r²SCAN predicts that P at the Σ5 (310)[001] symmetric tilt grain boundary in bcc Mo (most stable site, one solute atom per 0.78 nm²) has a r_min(P–Mo) measured from the solute of 2.34 Å, a q_Bader of the P solute of -1.27 e and a Voronoi volume of the P solute of 11.9 Å³. r²SCAN gives P at the coincidence interface of Mo(110) with Ti-terminated TiN(111) (most stable site, one solute atom per 0.98 nm², matched at 14:13 surface cells, rotated by 0.8°, TiN strained by 0.2% and -2.7%) (remark: an idealized interface, with no sites tried inside the TiN) a r_min(P–Mo) measured from the solute of 2.60 Å, a r_min(P–Ti) measured from the solute of 2.68 Å, a r_min(P–N) measured from the solute of 3.55 Å, a q_Bader of the P solute of -1.22 e and a Voronoi volume of the P solute of 15.7 Å³.